Computed values

crystal  space group  case  method  result
Sc6N5  C2/m  neutral V_N (site 1 of 3), 33-atom cell  HISS  average DOS within approximately ±0.4 eV of the Fermi level 0.222 states/eV per atom
Zr2Nb2Pd  I4/mmm  -  HSE06  average DOS within approximately ±0.4 eV of the Fermi level 0.689 states/eV per atom
pyrite iridium oxide  -  Br_O, 6.25% Br  r2SCAN+SOC  average DOS within approximately ±0.4 eV of the Fermi level 0.593 states/eV per atom
USbTe  P4/nmm  neutral Sb-on-Te antisite, 24-atom cell  optPBE-vdW  average DOS within approximately ±0.4 eV of the Fermi level 1.814 states/eV per atom; DOS spin polarization near EF 83.61 %; total spin magnetic moment of the cell 19.59 μB; maximum spin magnetic moment on a single atom 2.398 μB